crystal & symmetry & theory & remark & heat of formation [eV atom⁻¹] \\
\hline
monoclinic Al5InSbAs5 & Cm & GGA-PBEsol & - & -0.11 \\
monoclinic ordered WGe0.5Si1.5 & Cm & GGA-PBEsol & - & -0.33 \\
monoclinic Al5N2Sb2P & Cm & LDA & doubtful: it includes the strain energy of another functional's geometry & -0.54 \\
monoclinic AlInS3 & Cc & GGA-PBEsol & - & -0.79 \\